Crystal; Space group; Case; Method; Remark; Result
K2NiF6; Fm-3m; (110) surface, 11.4 Å film; r²SCAN; -; E_vac − E_VBM 8.56 eV
(11-20)-oriented rhombohedral ordered CdS0.6Te0.4 surface; R3m, no. 160; 4.3 Å thick film; HISS; -; calculated smallest valence-to-conduction band gap at the same k-point 3.234 eV
monoclinic Ag1 In1 Se3 Zn1; Cm, no. 8; In-site Tl, 1/6 substitution; DFT-LDA; doubtful: it includes the strain energy of another functional's geometry; energy of substitution 0.93 eV
monoclinic zirconium trisulphide; P21/m, no. 11; 2D form, layer count 2; PET-OMat-S+D3(BJ) (machine-learned potential); -; cleavage energy 0.38 J/m^2
tetragonal As2 Cu1 Pd7; I4/mmm, no. 139; -; GGA-PBEsol; -; calculated energy band gap 0.00 eV
monoclinic Ag2 In9 Sr3; C2/m, no. 12; neutral H in an interstitial position, supercell of 28 atoms; r²SCAN; -; displacement d_max of the most displaced host atom 0.288 Å
V3Cr2Al; P4/mmm; -; AM05; -; calculated energy band gap 0.00 eV
(110)-oriented tetragonal Au1 Ni3 Zn2 surface; P4/mmm, no. 123; 4.0 Å thick film; GGA-PBEsol; -; workfunction 4.81 eV
6R-tantalum(IV) selenide; R3m, no. 160; Se-site Sn (site 4 of 4), doped with 6.25% tin; r2SCAN+rVV10; -; "unit cell dimension a 3.456 Å; c lattice constant 37.50 Å; average distance from the impurity site to the 3 nearest atoms 2.933 Å; change in average atomic volume -2.123 %"
tetragonal ordered MgIn0.8Ga0.2; P4/mmm, no. 123; -; GGA-PBEsol; -; electronic DOS in a window of about ±0.4 eV centered on the Fermi energy 0.375 states/eV per atom
(110)-oriented cubic Ge1 Rh2 Zn1 surface; Fm-3m, no. 225; 10.6 Å thick film; optB88-vdW; -; electronic DOS in a window of about ±0.2 eV centered on the Fermi energy 0.388 states/eV per atom
trigonal As2 In6 N3 P1; P31m, no. 157; -; r2SCAN+D4; -; calculated energy band gap 0.00 eV
(0001)-oriented rhombohedral Pt3 Te8 surface; R-3, no. 148; 10.8 Å thick film; rVV10; doubtful: it includes the strain energy of another functional's geometry; surface energy 0.50 J/m^2
infinite-layer LaNiO2; -; Ni-site Hf, 1/8 substitution; HSE; doubtful; "total spin moment per cell 5.111 Bohr magnetons; highest spin moment of any atom 1.043 Bohr magnetons"
W4C3; I4/mmm; P substituting for C (site 2 of 2), 1 in 15; PET-OMat-S (machine-learned potential); -; energy of substitution 1.27 eV
Nb7V; I4/mmm; neutral Nb vacancy (next to 12 Nb and 2 V), 32-atom cell; vdW-DF2; -; electronic DOS in a window of about ±0.4 eV centered on the Fermi energy 1.427 states/eV per atom
hexagonal Au1 In1 Sc1; P-6m2, no. 187; -; r2SCAN+SOC; doubtful: it includes the strain energy of another functional's geometry; formation enthalpy -0.67 eV/atom
orthorhombic Ba1 Mg1 Si1; Pnma, no. 62; -; GGA-PBEsol; -; formation enthalpy -0.38 eV/atom
AgNO3; P21212; -; TASK; -; calculated smallest valence-to-conduction band gap at the same k-point 3.252 eV
(010)-oriented orthorhombic caesium tribromide surface; Pnma, no. 62; 13.1 Å thick film; HISS; doubtful: it includes the strain energy of another functional's geometry; surface energy 0.06 J/m^2
tetragonal WO3; P4/ncc; Hf substituting for W, 1 in 8; r²SCAN; doubtful: the cell isn't fully relaxed; energy of substitution 0.22 eV
tetragonal La3 Zn2; I4/mmm, no. 139; -; HSE12s; -; electronic DOS in a window of about ±0.4 eV centered on the Fermi energy 0.782 states/eV per atom
(100)-oriented tetragonal As1 Nb1 O1 Y1 surface; P4/nmm, no. 129; 5.9 Å thick film; HISS; -; calculated energy band gap 0.00 eV
orthorhombic Al3 As7 In4; Imm2, no. 44; -; r²SCAN; -; "unit cell dimension a 4.183 Å; b 29.41 Å; c lattice constant 5.901 Å"